α-cristobalite SiO2(101) with 4.9 single silanols per nm², reaction La-O-H* + ZnEt2 → La-O-ZnEt* + C2H6 (next cycle's ligand exchange; following O-H* + LaCp3 → O-La(C5H5)2* + CpH and then O-La(C5H5)2* + H2O → O-La(C5H5)(OH)* + CpH and then O-La(C5H5)(OH)* + H2O → O-La(OH)2* + CpH; the grafted La is bonded to two O and two OH of the surface), 1.63 nm² cell by RPBE//r2SCAN+rVV10 (remark: not checked against measurements; includes a rearrangement of the surface; other bonds change too; the starting surface has a lower form) => adsorption energy before reaction (negative if bound) -0.04 eV
Si(100)-(2×1):Cl with one Cl on each dimer atom, etch step (*Si)2(*SiCl)SiCl + Cl(g) → (*Si)2SiCl2 + *SiCl• (Cl• breaking the Si-Si dimer bond; biaxially strained by -2%), simulation cell with a 1.14 nm² cross-section parallel to the surface by HSE06-D3(BJ)//r2SCAN+rVV10 with a CCSD(T) cluster correction (remark: not checked against measurements; without the halogen atom's spin-orbit coupling) => adsorption energy before reaction (negative if bound) -0.09 eV, reaction energy (from the separated reactants to the product) -1.16 eV